DFT results

Task: estimate the PBEsol result for chromium dioxide (Pnma) (ferromagnetic).
Answer: total magnetic moment per atom 0.67 μB/atom
Experimentally, CrO2 (P42/mnm) has a saturation moment per atom of 0.69 μB (low-temperature saturation value).

Task: estimate the PBE result for BeZn3Te4 (Cc).
Answer: ρ 5.396 g/cm³, ⟨dNN⟩ 2.561 Å, a-axis lattice constant 14.80 Å, b-axis length 8.549 Å, cell length c 7.382 Å and cell angle beta (conventional cell) 109.4 degrees

Task: estimate the SevenNet-0+D3(BJ) (machine-learned potential) result for silica (I41/amd) (-1.6% uniaxial strain parallel to [100]).
Answer: elastic strain energy 2.843 meV/atom and uniaxial stress (+ tensile, − compressive) -6.660 GPa

Q: What does rSCAN give for BaAu2O4 (I41/a)?
A: The electron effective mass is 1.91 m_0.

Q: What does LDA give for Cr3NiPb4 (P-3m1) (remark: doubtful)?
A: The total magnetic moment per atom is 0.47 μB/atom.

Q: What does PBE+D3(BJ) give for In5GaTe2Se4 (P3m1) ([11-20] axis strained by +1.5%, remaining dimensions unchanged)?
A: The ⟨dNN⟩ is 2.701 Å, the shortest Te–neighbor distance in the first coordination shell is 2.817 Å and the longest Te–X distance (X = first-shell neighbor) is 2.822 Å.

Q: What does BLYP give for Ag3CuNi2Sn2 (P-4m2) (+1.6% (001) biaxial strain) (remark: doubtful: it relaxed to a cell whose proportions differ from the given one's by over 8%)?
A: The density of states N(E) averaged over approximately EF ± 0.2 eV is 0.550 states/eV per atom, the elastic strain energy is 0.684 meV/atom and the mean in-plane stress (negative in compression) is 0.425 GPa.

Q: What does PBE0@PBE give for MgGe2ZnO4 (P3m1)?
A: The calculated band-gap energy is 2.12 eV.

Q: What does PBEsol give for ZnB4Sn (Pmmm) (under 4 GPa)?
A: The average volume per atom is 10.1 A^3/atom.

Q: What does r2SCAN give for Ni2ZnSi (Fm-3m)?
A: The average volume per atom is 11.1 A^3/atom.

Task: estimate the r2SCAN result for NiY2O4 (I4/mmm).
Answer: average volume per atom 12.0 A^3/atom

Task: estimate the r2SCAN result for YAlO3 (Imma) (-1.5% uniaxial strain along [100]).
Answer: a-axis lattice constant 5.124 Å, b-axis length 7.442 Å, cell length c 5.255 Å, ρ 5.433 g/cm³, ⟨dNN⟩ 1.951 Å and shortest Al–neighbor distance in the first coordination shell 1.869 Å
Experimentally, unstrained YAlO3 (perovskite, Pnma) has a density of 5.35 g/cm³ (from unit-cell volume).